Within DFT-HSE06, substitutional platinum on the magnesium site (PtMg) in cubic ordered Mg0.75Cd0.25Te [P-43m] (chemically ordered alloy, elemental reservoirs (Δμi = 0 for all species)) (remark: a hybrid suits this metal reservoir poorly; not checked against measurements) is found to have a ΔHf (EF = E_VBM + Eg/2) of 3.05 eV, a ground-state defect charge for EF − EV = Eg/2 of 0.00 e, a formation energy at the VBM for charge state +1 of 2.50 eV, a formation energy at the VBM for charge state 0 of 3.05 eV, a formation energy at the VBM for charge state -1 of 4.59 eV and a formation energy at the VBM for charge state -2 of 7.12 eV.